First-principles data

With HISS, we obtain for (2H)_O in low-density a-InGaZnO4 (density 5.24 g/cm³) (mean across sites) (remark: a learned potential made the glass; not checked against measurements) a transition level below conduction band (+2/0) of -0.01 eV and a transition level below conduction band (+2/0, after any downhill hop at each charge) of 0.11 eV.